{"formula": "La5CoS4", "sg": "I4/m", "case": "(310) face", "xc": "RPBE", "N adsorption energy (RPBE) [eV]": -1.47}
{"formula": "WAl12", "sg": "Im-3", "case": "(110) surface", "xc": "RPBE", "N adsorption energy (RPBE) [eV]": -0.78}
{"formula": "Ba4GeO3", "sg": "Cmcm", "case": "(061) surface", "xc": "RPBE", "N adsorption energy (RPBE) [eV]": 0.10}
{"formula": "HfTi3C3N", "sg": "Pm", "xc": "RPBE", "N adsorption energy (RPBE) [eV]": 0.02}
{"formula": "Sc3Hf3Ru8Bi2", "sg": "Pm-3m", "case": "(110) face", "xc": "RPBE", "N adsorption energy (RPBE) [eV]": -1.31}
{"formula": "La4Au3Ge", "sg": "Pmm2", "case": "(001) face", "xc": "RPBE", "N adsorption energy (RPBE) [eV]": -0.78}
{"formula": "LuCoGa", "sg": "Pnma", "case": "(101) face", "xc": "RPBE", "N adsorption energy (RPBE) [eV]": -0.92}
{"formula": "UZr3C4", "sg": "Cmmm", "case": "(021) surface", "xc": "RPBE", "N adsorption energy (RPBE) [eV]": -0.82}
{"formula": "Y2Sc2SnSiO", "sg": "C2/m", "case": "(100) surface", "xc": "RPBE", "N adsorption energy (RPBE) [eV]": -1.08}
{"formula": "WOs2Ir", "sg": "P2/m", "case": "(001) surface, slab: large", "xc": "RPBE", "N adsorption energy (RPBE) [eV]": -1.02, "O adsorption energy (RPBE) [eV]": -0.28, "difference in energy of adsorption (N minus O) at the GGA-RPBE level [eV]": -0.74}
{"formula": "LuNi4Ag", "sg": "F-43m", "case": "(111) face", "xc": "RPBE", "N adsorption energy (RPBE) [eV]": -0.67}
{"formula": "HfTaSi2", "sg": "P2_1/m", "case": "(210) face", "xc": "RPBE", "N adsorption energy (RPBE) [eV]": -0.83}
{"formula": "TiAl12", "sg": "Im-3", "case": "(310) face", "xc": "RPBE", "N adsorption energy (RPBE) [eV]": -1.22}
{"formula": "LaNiAl", "sg": "Pnma", "case": "(101) face", "xc": "RPBE", "N adsorption energy (RPBE) [eV]": -1.30}
{"formula": "ScFeSi", "sg": "Pnma", "case": "(101) face", "xc": "RPBE", "N adsorption energy (RPBE) [eV]": -1.40}
{"formula": "La3Ge2Si", "sg": "Cmcm", "case": "(021) face", "xc": "RPBE", "N adsorption energy (RPBE) [eV]": -1.23}
{"formula": "TaNbMo2B4", "sg": "Pm", "xc": "RPBE", "N adsorption energy (RPBE) [eV]": -1.36}
{"formula": "CaLaCoNiAl4", "sg": "P21/m", "case": "(001) surface", "xc": "RPBE", "N adsorption energy (RPBE) [eV]": -1.04}
{"formula": "VNi12CuZn2", "sg": "P4/mmm", "case": "(114) face", "xc": "RPBE", "N adsorption energy (RPBE) [eV]": -0.58}
{"formula": "TiNiZn2", "sg": "F-43m", "case": "(110) face", "xc": "RPBE", "N adsorption energy (RPBE) [eV]": -1.90}
{"formula": "UHf2C3", "sg": "P-3m1", "case": "(01-12) face", "xc": "RPBE", "N adsorption energy (RPBE) [eV]": -1.20}
{"formula": "Th4Si3Bi", "sg": "R-3m", "case": "(01-18) face", "xc": "RPBE", "N adsorption energy (RPBE) [eV]": -1.28}
{"formula": "La12AlGe8Si3", "sg": "Amm2", "case": "(001) face", "xc": "RPBE", "N adsorption energy (RPBE) [eV]": -1.14}
{"formula": "TaW3B4", "sg": "Pm", "case": "(210) face", "xc": "RPBE", "N adsorption energy (RPBE) [eV]": -0.99}